DFT results

a-SiO<sub>2</sub> (4.1 OH/nm²), reaction C6H15OSi* + H* → C6H16OSi at a full inhibitor layer of (tert-butyl)(dimethylamino)dimethylsilane (bound by SiMe2(tBu)(NMe2) + H* → SiC6H15* + C2H7N; 2.1 per nm²), lateral cell area: 1.45 nm² | r²SCAN+rVV10 (remark: one patch of a glass that a learned potential made; the slab has a lower form) | H-O distance at the transition state (a bond that the reaction forms): 1.03 Å | O-Si distance at the transition state (a bond that the reaction forms): 2.11 Å | O-H distance at the transition state (a bond that the reaction breaks): 1.53 Å | O-Si distance at the transition state (a bond that the reaction breaks): 1.74 Å | lower bound on the transition state's imaginary frequency: 221 cm-1 | zero-point correction to the activation barrier: -0.06 eV